1. argutite (germanium dioxide), Si_Ge–Vac_Ge, charge -2, spin 1, about C1 symmetry, nucleus: O with 2 Ge at 1.77 to 1.78 Å, 2.91 Å from the atom with the most spin: PBEsol on HSE06 geometries a_iso(¹⁷O) -3.83 MHz, electron–nuclear dipolar coupling constant T for ¹⁷O (A∥ = A_iso + 2T) -5.32 MHz, net spin within the atom's Voronoi cell 0.072 electrons
2. magnesium oxide in Fm-3m, Sc_Mg–Sc_Mg, charge +1, spin 1/2, about D2h symmetry, nucleus: O with 5 Mg at 2.09 to 2.13 Å and 1 Sc at 2.17 Å, 2.17 Å from the atom with the most spin, mean of 4 alike: HSE06 a_iso(¹⁷O) 0.51 MHz, electron–nuclear dipolar coupling constant T for ¹⁷O (A∥ = A_iso + 2T) -1.88 MHz, ¹⁷O quadrupole coupling constant -0.35 MHz, η_Q 0.22, net spin within the atom's Voronoi cell 0.016 electrons, p contribution to the site's PAW-sphere spin magnetisation 0.005 electrons
3. monoclinic gallium oxide, C_O–Sn_Ga, charge 0, spin 1/2, on the Ga site with 6 O at a mean 2.00 Å and the O site with 3 Ga at a mean 1.87 Å, about Cs symmetry, nucleus: O with 4 Ga at 1.89 to 2.09 Å, 2.98 Å from the atom with the most spin, mean of 2 alike: r²SCAN on HSE06 geometries (remark: this charge is never the stable one; in a test radical the isotropic part was over 25% off the all-electron value) a_iso(¹⁷O) -4.22 MHz, electron–nuclear dipolar coupling constant T for ¹⁷O (A∥ = A_iso + 2T) -1.44 MHz
4. B4 zinc oxide, In_Zn–N_O, charge +1, spin 1/2, about C1 symmetry, nucleus: O with 4 Zn at 1.97 to 1.99 Å, 3.14 Å from the atom with the most spin: HSE06 a_iso(¹⁷O) -8.21 MHz, electron–nuclear dipolar coupling constant T for ¹⁷O (A∥ = A_iso + 2T) -5.95 MHz, ¹⁷O quadrupole coupling constant 0.34 MHz, η_Q 0.85, net spin within the atom's Voronoi cell 0.033 electrons, N_s↑ − N_s↓ in the atom's PAW sphere 0.001 electrons
5. zirconium silicate in I41/amd, F_O defect, charge 0, spin 1/2, about Cs symmetry, nucleus: O with 1 Si at 1.62 Å and 2 Zr at 2.12 to 2.19 Å, 2.12 Å from the atom with the most spin: r²SCAN on HSE06 geometries (remark: this charge is never the stable one; in a test radical the isotropic part was over 25% off the all-electron value) a_iso(¹⁷O) 0.08 MHz, electron–nuclear dipolar coupling constant T for ¹⁷O (A∥ = A_iso + 2T) -1.49 MHz
6. corundum (alumina), C_Al–C_O, charge 0, spin 1/2, about C1 symmetry, nucleus: O with 1 C at 1.37 Å and 3 Al at 2.00 to 2.16 Å, 2.36 Å from the atom with the most spin: HSE06 a_iso(¹⁷O) -14.7 MHz, electron–nuclear dipolar coupling constant T for ¹⁷O (A∥ = A_iso + 2T) -6.25 MHz, ¹⁷O quadrupole coupling constant -8.73 MHz, η_Q 0.27, net spin within the atom's Voronoi cell 0.029 electrons, N_s↑ − N_s↓ in the atom's PAW sphere 0.002 electrons
7. ordered Hf0.5Zr0.5O2 in Pc, Ta_Hf–O_i, polar orthorhombic phase, Hf and Zr in alternate (001) planes, charge -2, spin 1/2, about C1 symmetry, nucleus: O with 1 Ta at 2.03 Å, 1 Hf at 2.12 Å and 1 Zr at 2.18 Å, 2.03 Å from the atom with the most spin: r²SCAN on HSE06 geometries (remark: in a test radical the isotropic part was over 25% off the all-electron value) a_iso(¹⁷O) -3.30 MHz, electron–nuclear dipolar coupling constant T for ¹⁷O (A∥ = A_iso + 2T) -4.73 MHz
8. alpha-quartz SiO2 in P3221, Ge on Si's site next to interstitial Cu, charge 0, spin 1/2, about C1 symmetry, nucleus: O with 2 Si at 1.65 to 1.66 Å and 1 Cu at 1.98 Å, 1.98 Å from the atom with the most spin: DD-PBE0 on HSE06 geometries (remark: this charge is never the stable one) a_iso(¹⁷O) -18.9 MHz, electron–nuclear dipolar coupling constant T for ¹⁷O (A∥ = A_iso + 2T) -2.88 MHz, net spin within the atom's Voronoi cell 0.017 electrons
9. monoclinic HfO2 in P21/c, Ca on Hf's site next to Ti on Hf's site, charge -1, spin 1/2, about C1 symmetry, nucleus: O with 1 Ti at 1.87 Å, 1 Hf at 2.12 Å and 1 Ca at 2.53 Å, 2.16 Å from the atom with the most spin: HSE06 (remark: this charge is never the stable one) a_iso(¹⁷O) -51.1 MHz, electron–nuclear dipolar coupling constant T for ¹⁷O (A∥ = A_iso + 2T) -64.4 MHz, ¹⁷O quadrupole coupling constant -6.18 MHz, η_Q 0.55, net spin within the atom's Voronoi cell 0.402 electrons, N_s↑ − N_s↓ in the atom's PAW sphere 0.009 electrons
10. C-type yttrium oxide, Zn_Y defect, charge 0, spin 1/2, on the Y site with 6 O at a mean 2.28 Å, about C1 symmetry, nucleus: O with 4 Y at 2.26 to 2.37 Å, 2.79 Å from the atom with the most spin: HSE06 (remark: a lower, rearranged state exists) a_iso(¹⁷O) -13.2 MHz, electron–nuclear dipolar coupling constant T for ¹⁷O (A∥ = A_iso + 2T) -11.8 MHz, net spin within the atom's Voronoi cell 0.067 electrons, N_s↑ − N_s↓ in the atom's PAW sphere 0.002 electrons, p contribution to the site's PAW-sphere spin magnetisation 0.062 electrons
11. baddeleyite (zirconia), Os_Zr defect, charge 0, spin 1, about C1 symmetry, nucleus: O with 3 Zr at 2.07 to 2.15 Å, 2.81 Å from the atom with the most spin: PBEsol on HSE06 geometries a_iso(¹⁷O) -7.60 MHz, electron–nuclear dipolar coupling constant T for ¹⁷O (A∥ = A_iso + 2T) -2.44 MHz, ¹⁷O quadrupole coupling constant 1.39 MHz, net spin within the atom's Voronoi cell 0.035 electrons
12. tetragonal SrTiO3 in I4/mcm, Rh on Ti's site, charge 0, spin 1/2, about C1 symmetry, nucleus: O with 2 Ti at 1.88 to 2.03 Å and 2 Sr at 2.65 to 2.69 Å, 4.25 Å from the atom with the most spin: r²SCAN on HSE06 geometries (remark: some of the distortion may be the host's own; in a test radical the isotropic part was over 25% off the all-electron value) a_iso(¹⁷O) -2.04 MHz, electron–nuclear dipolar coupling constant T for ¹⁷O (A∥ = A_iso + 2T) -2.09 MHz